Calculated properties

When a (0001)-cut slab of B4 (wurtzite, P63mc) GaN with 7 cationic layers and vacuum on both sides (2×2 cell, with 3 × (OH⁻ added on the positive face and H⁺ added on the negative face), doped with 1 In for Ga per 35 Å² cell, dopants in the outermost cation layer at the polarization's negative face) is calculated with LDA on r2SCAN+rVV10 geometries (remark: the same calculation in r2SCAN+rVV10 missed its lab check), the In segregation energy relative to the film centre, negative when favourable is -0.008 eV per In.
When a free-standing (101) film of 6 cation layers cut from tetragonal (P42/nmc) ZrO2 (indexed on a 3.6 × 3.6 × 5.2 Å cell, bare, doped with 2 In for Zr and 1 O vacancy per 45 Å² cell, dopants in the outermost cation layer) is calculated with PBEsol on r2SCAN+rVV10 geometries (remark: the same calculation in r2SCAN+rVV10 missed its lab check; the doped film is only metastable with the dopants in the middle; includes a rearrangement of a face with the dopants in the middle), the In segregation energy relative to the film centre, negative when favourable is -0.585 eV per In.
When a free-standing rutile (P42/mnm) TiO₂(110) slab with 6 cation layers (2×1 cell, bare, doped with 2 In for Ti and 1 O vacancy per 38 Å² cell, dopants in the outermost cation layer) is calculated with r2SCAN on r2SCAN+rVV10 geometries (remark: the same calculation in r2SCAN+rVV10 missed its lab check), the In segregation energy relative to the film centre, negative when favourable is -0.417 eV per In.
We ran LDA on r2SCAN+rVV10 geometries on a free-standing (100) film of 6 cation layers cut from polar orthorhombic (Pca21) Hf0.5Zr0.5O2 (polar axis c, Hf and Zr in alternate planes, 1×2 cell, bare, doped with 2 In for Hf and 1 O vacancy per 51 Å² cell, dopants in the second cation layer at the face with the lower vacuum level before doping) (remark: the same calculation in r2SCAN+rVV10 missed its lab check; the doped film is only metastable with the dopants in the middle; includes a rearrangement of a face with the dopants in the middle) and found that its In segregation energy relative to the film centre, negative when favourable is -0.162 eV per In.
When a free-standing rutile (P42/mnm) SnO₂(110) slab with 6 cation layers (2×1 cell, bare, doped with 2 In for Sn and 1 O vacancy per 43 Å² cell, dopants in the second cation layer) is calculated with r2SCAN+rVV10 (remark: this method missed its lab check), the In segregation energy relative to the film centre, negative when favourable is -0.095 eV per In.
We ran r2SCAN on r2SCAN+rVV10 geometries on a substrate-free alpha-Al₂O₃ film (R-3c corundum) with (0001) orientation and 7 layers of cations (indexed on a 4.8 × 4.8 × 13.0 Å cell, 2×2 cell, bare, doped with 1 In for Al per 78 Å² cell, dopants in the second cation layer) (remark: the same calculation in r2SCAN+rVV10 missed its lab check) and found that its In segregation energy relative to the film centre, negative when favourable is -0.201 eV per In.
We ran PBEsol on r2SCAN+rVV10 geometries on a slab model of the tetragonal HfO₂ (101) surface (P42/nmc, free-standing, 6 cation layers) (indexed on a 3.6 × 3.6 × 5.2 Å cell, bare, doped with 2 In for Hf and 1 O vacancy per 45 Å² cell, dopants in the second cation layer) (remark: the same calculation in r2SCAN+rVV10 missed its lab check; the doped film is only metastable; the doped film is only metastable with the dopants in the middle; includes a rearrangement of a face with the dopants in the middle) and found that its In segregation energy relative to the film centre, negative when favourable is -0.393 eV per In.